Simulation summary

Crystal, Space group, Functional, D(EF) [per eV per atom]
BaScSb, I4/mmm, r²SCAN+rVV10, 0.64
W2As3, C2/m, r2SCAN meta-GGA, 0.33
Sr2Rh, Fm-3m, r2SCAN meta-GGA, 1.11
Tl3CoCl6, Cmc21, r²SCAN+U+rVV10, 0.46